Simulation summary

## clean (100) surface of TiN, reaction Ru(EtCp)(dmpd) → Ru(dmpd)* + EtCp* (Ru(EtCp)(dmpd) = (2,4-dimethylpentadienyl)(ethylcyclopentadienyl)ruthenium) at a full inhibitor layer of butanethiol (bound by BuSH → C4H9S* + ½ H2; 5.6 per nm²), less one molecule per cell,, 1.78 nm² cell, gas at 10 Pa
transition-state theory on rev-vdW-DF2//r²SCAN+rVV10 results
remark: not checked against measurements; from a constrained structure, not a true saddle; its electronic state is in doubt; the final products' energy is unknown; the reference layer relaxed to a lower form; with estimated vibrations
log10 of the site-normalized net reaction rate in s⁻¹ at 150 °C, with competing channels neglected: -74.5
log10 of the site-normalized net reaction rate in s⁻¹ at 250 °C, with competing channels neglected: -60.5
log10 of the site-normalized net reaction rate in s⁻¹ at 350 °C, with competing channels neglected: -50.9

## a regular Hf-O bond near the interface of amorphous HfO2 on amorphous In2O3, 2.0 Å into the amorphous HfO2 from interface 1, total charge 0, reaction: Hf-O + H2O → Hf-OH + H-O
r2SCAN meta-GGA results
remark: one path at one site in one model; the bonds that change differ from those named; may include a change elsewhere in the stack; not checked against measurements
energy of the initial state with respect to the neutral site plus free H2O: -0.09 eV
E_TS relative to neutral site + H2O(g): 1.22 eV
final-state energy, E_FS, with the bare neutral site and H2O in the gas phase as the energy zero: -0.14 eV

## strontium-doped Hf0.5Zr0.5O2 in the polar Pca2_1 phase, Sr on 6.25% of cation sites with compensating V_O on 3.12% of O sites, (111) film at +2% biaxial strain, one quasi-random Hf15Zr15Sr2O62 cell, single domain, axis 1 the long one and 3 along the polarization as counted from fluorite
DFT-LDA results
remark: not checked against measurements
piezoelectric modulus e33: -1.28 C/m2
piezoelectric modulus e31: -0.37 C/m2
piezoelectric modulus e32: -1.98 C/m2
piezoelectric modulus e15: 0.18 C/m2
piezoelectric modulus e24: 0.85 C/m2

## Ni2Al3 intermetallic (P-3m1, No. 164), (0001) slab, outer planes as cut: Al/Ni/Al/Ni at depths of 0.0/1.0/1.7/2.4 Å, axes: 4.0 × 4.0 × 4.9 Å
optB88-vdW//rev-vdW-DF2 results
remark: not checked against measurements
E_vac − E_F: 4.44 eV

## gallium nitride (GaN), manganese incorporated on the gallium sublattice, net spin 4 μB at charge 0 and 5 μB at charge -1
HISS + one-dimensional multiphonon theory with HSE06 coupling results
remark: other routes probably dominate; such values missed their lab check badly, and real capture can be far faster
hole capture cross-section σ_p at 300 K via direct multiphonon emission, defect charge q = -1 before capture: 2.1e-19 cm²

## Y,Ti-codoped polar orthorhombic (Pca2_1) Hf0.5Zr0.5O2 with Y on 12.5% and Ti on 6.25% of the cation sites and compensating vacancies on 3.12% of the O sites, stress-free, one quasi-random Hf13Zr13Y4Ti2O62 cell, single domain, axis 1 the long one and 3 along the polarization as counted from fluorite
GGA-PBEsol results
remark: not checked against measurements; the polar phase is strongly distorted
elastic stiffness constant C44: 69 GPa
elastic stiffness constant C55: 63 GPa
elastic stiffness constant C66: 83 GPa

## amorphous Al2O3 with 7.2 OH/nm², reaction SiPh(OMe)3 → SiPh(OMe)2* + OMe* (SiPh(OMe)3 = trimethoxy(phenyl)silane), 2.22 nm² cell
optB88-vdW//r²SCAN+rVV10 results
remark: not checked against measurements; a product has no bond to the surface, and might desorb; one patch of a glass that a learned potential made; the slab has a lower form
reaction energy to the adsorbed products, relative to the separated reactants: -1.36 eV

## gas-phase dissociative ionization e⁻ + MoCl5(SMe2) → MoCl5⁺ + Me2S + 2 e⁻
PBE0-D3(BJ)//ωB97X-D3(BJ) results
remark: not checked against measurements
0 K thermochemical limit for the reaction: 10.08 eV

## 3C-SiC (F-43m, No. 216), H_i migration, path: the lowest for long-range travel, charge +1
HSE06 hybrid DFT results
remark: not checked against measurements
lowest principal component of the activation elastic dipole tensor, transition state minus the orientation average of the ground state (positive if the crystal expands): -6.6 eV
middle principal value of the elastic dipole difference between the transition state and the orientational average of the ground state, positive for expansion: 1.6 eV
max. principal value of the migration dipole tensor, transition state minus orientational average of the ground state (> 0 for expansion): 1.7 eV

## single gas-phase pair of neutral F and Ti atoms, lowest electronic state found, head-on collision, by centre-of-mass energy
scalar-relativistic r²SCAN results
remark: not checked against measurements; r2SCAN's free Ti atom has a configuration that isn't the lowest in CCSD(T)
apsis of the collision at 1 eV: 1.298 Å
apsis of the collision at 3 eV: 1.256 Å
apsis of the collision at 10 eV: 1.151 Å
apsis of the collision at 30 eV: 0.982 Å
apsis of the collision at 100 eV: 0.755 Å

## reaction iPr-amd* + HI* → HiPr-amd* + I* on Cu(111), HiPr-amd: N,N'-diisopropylacetamidine, iPr-amd: N,N'-diisopropylacetamidinate
optB88-vdW//rev-vdW-DF2 results
remark: not checked against measurements
energy change of the surface reaction, each species adsorbed on its own: -1.77 eV

## ferroelectric LiTaO3 (R3c, No. 161), titanium incorporated on the lithium sublattice
r²SCAN with HSE06 band edges results
remark: less sure for a partly filled d or f shell; a charge may not be stable; the host's gap is unsure; this method missed its lab check
(+/0) CTL above the VBM: 4.87 eV
(+/0) CTL below the CBM: 0.57 eV
(0/-) CTL above the VBM: 5.08 eV
(0/-) CTL below the CBM: 0.36 eV

## InGaZnO4 (amorphous, low density, 4.75 g/cm³), H atom (neighbours In at 1.80 Å (which has 4 O); nearest O at 2.86 and 2.87 Å) at an O vacancy holding one H (charge +1; as H on metal; the missing O was bonded to 1 In and 2 Ga; nearest metals In at 2.0 Å, Ga at 2.7 Å, Ga at 2.9 Å, Zn at 3.2 Å and Zn at 3.3 Å)
r2SCAN meta-GGA results
remark: such values missed their lab check, which had only other elements; a learned potential made the glass; includes a lasting rearrangement of the glass
C_Q(²H): 0.049 MHz
asymmetry parameter of the nuclear quadrupole interaction: 0.03

## splitting of adsorbed PF3 into adsorbed PF2 and one fluorine adatom on the silicon-terminated (10-11) plane of hexagonal MoSi2
rev-vdW-DF2 results
remark: not checked against measurements; the surface itself rearranges
energy change of the surface reaction, each species adsorbed on its own: -0.81 eV

## gaseous TiCl3(O2CH), name: trichloro(formato)titanium
PBE0-D3(BJ)//ωB97X-D3(BJ) results
remark: not checked against measurements
vertical ionization energy: 11.08 eV
adiabatic ionisation potential (AIP) for forming the rearranged cation: 10.39 eV
vertical electron affinity (VEA): 2.30 eV
adiabatic electron affinity (EA_a): 2.80 eV
vertical detachment energy of the anion: 3.25 eV

## Hf adatom on free-standing monolayer 2H-WSe2
r²SCAN+rVV10 results
remark: the same atoms are lower as another defect; not checked against measurements
formation energy in the 0 charge state from hcp Hf: 4.90 eV

## gas-phase ion-pair process e⁻ + TiF(OH)2 → TiF(OH)⁺ + OH⁻ + e⁻
r²SCAN-D4//ωB97X-D3(BJ) results
remark: not checked against measurements
0 K thermochemical limit for the reaction: 10.84 eV

## a-InGaZnO (In:Ga:Zn = 4:2:3), O atom (bonded to 3 In; 2.98 Å from the defect) at an O vacancy (charge 0; the missing O was bonded to 2 In and 1 Ga; nearest metals Ga at 1.6 Å, In at 1.8 Å, In at 1.9 Å, In at 3.1 Å and Ga at 3.3 Å)
LAK on r²SCAN geometries results
remark: such values missed their lab check; a learned potential made the glass
C_Q(¹⁷O): 4.11 MHz

## gas-phase ion-pair formation e⁻ + ZnMe(CH2tBu) → ZnMe⁻ + CH2tBu⁺ (rearranged) + e⁻
ωB97M-V//ωB97X-D3(BJ) results
remark: not checked against measurements
0 K thermochemical limit for the reaction: 8.59 eV

## hexagonal La2O3(0001) surface with a hydroxyl density of 10.0 OH/nm², reaction OH* + aniline → NHPh* + H2O, 1.20 nm² cell
r²SCAN+rVV10 results
remark: this method missed its lab check on barriers; the slab has a lower form; the surface has many forms, and lower ones may exist
TS energy relative to separated reactants: -0.76 eV

## O-loss channel forming InO⁻ in DEA to gaseous InO2
r²SCAN-D4//ωB97X-D3(BJ) results
remark: not checked against measurements
0 K thermochemical limit for the reaction: 0.53 eV

## gaseous GaHMe2⁻, doublet, anion of: hydridodimethylgallium
ωB97X-D3(BJ) results
remark: the ion is at best metastable
charge on the Ga atom from Hirshfeld population analysis (HPA): -0.07 e
Hirshfeld (stockholder) charge of the terminal H directly attached to the central Ga: -0.22 e
net charge on each methyl ligand from Hirshfeld population analysis: -0.35 e
Ga Hirshfeld spin population: 0.76
Hirshfeld spin population of the monatomic H ligand on the central Ga: 0.05
Hirshfeld ρ_s per Me ligand: 0.09

## As-doped 2H-MoSe2 (P63/mmc, 6.25% of Se sites substituted, 2.0×10²¹ cm⁻³), bulk layered crystal, periodic array of neutral dopants, at the undoped r2SCAN+rVV10 lattice, no spin-orbit coupling
TASK on r²SCAN+rVV10 geometries results
remark: not checked against measurements
energy of the conduction valley at 0.25 of the way from K to H relative to the band edge (undoped host): 0.032 eV
change on doping in the energy of the conduction valley at 0.25 of the way from K to H relative to the band edge: 0.016 eV
depth of the valence valley at K below the valence band edge (undoped host): 0.330 eV
change on doping in the depth of the valence valley at K below the valence band edge: 0.188 eV

## solid Ga(C2H6Se)Cl3 (C2H6Se has SMILES C[Se]C), molecular crystal, space group Pbcm, 4 formula units per primitive cell
rev-vdW-DF2 results
remark: this method missed its lab check on differences between like compounds; this functional's sublimation energies depend on the pseudopotentials
electronic sublimation energy (no vibrational corrections): 103.0 kJ mol⁻¹
ΔH_sub(298 K): 97.5 kJ mol⁻¹
energy required to separate the crystal into isolated molecules frozen at their crystal geometry: 123.0 kJ mol⁻¹
conformational energy change from the in-crystal to the relaxed gas-phase geometry: -19.9 kJ mol⁻¹